α-Ti [P63/mmc], Hf substituting for Ti, 6.25% Hf / GGA-PBEsol / a-axis length: 2.911 Å / c: 4.616 Å / average distance from the dopant site to its 12 nearest neighbors: 2.917 Å / atomic volume change ΔΩ/Ω0: 1.915 %
Hf₂ZrSe₆, 2D sheet / GGA-PBEsol / a-axis length: 3.730 Å / b lattice parameter: 9.826 Å / mean NN distance: 2.655 Å / vertical distance between the top and bottom atoms: 3.153 Å / mean nearest-neighbour (NN) distance of selenium for a coordination number of 3: 2.662 Å
ordered InSe₀.₅S₀.₅ [P-6m2], selenium-site antimony (SbSe), x_Sb = 25% / PBE+D3(BJ) / a-axis length: 3.918 Å / c: 16.78 Å / average distance from the dopant site to its 3 nearest neighbors: 2.913 Å / atomic volume change ΔΩ/Ω0: 0.806 %
Cs₂InTlH₆ [Fm-3m], thallium-site tin (SnTl), 1/4 substitution / GGA-PBEsol (remark: doubtful: the k-mesh, or the interpolation on it, may be too coarse) / a-axis length: 8.972 Å / average distance from the dopant site to its 6 nearest neighbors: 2.293 Å / atomic volume change ΔΩ/Ω0: 4.108 %
TiMoGeSi₃ [C2] / GGA-PBEsol / a-axis length: 4.709 Å / b lattice parameter: 8.289 Å / c: 4.882 Å / calculated density: 5.974 g/cm^3 / mean NN distance: 2.522 Å / β (conventional cell): 118.7 degrees
Cd4Se3S [Pm-3m], In substituting for Cd (next to 6 Se), 12.5% In / r2SCAN meta-GGA / a-axis length: 5.649 Å / average distance from the dopant site to its 6 nearest neighbors: 2.810 Å / atomic volume change ΔΩ/Ω0: 0.647 %
YB₆ [Pm-3m], yttrium-site strontium (SrY), 1/8 substitution / GGA-PBE / a-axis length: 4.108 Å / average distance from the dopant site to its 24 nearest neighbors: 3.028 Å / atomic volume change ΔΩ/Ω0: 0.788 %
Al₂O₃ [R-3], aluminum-site silicon (SiAl) (site 2 of 3), 1/16 substitution / GGA-PBE / a-axis length: 4.864 Å / c: 13.71 Å / average distance from the dopant site to its 6 nearest neighbors: 1.995 Å / atomic volume change ΔΩ/Ω0: 1.647 %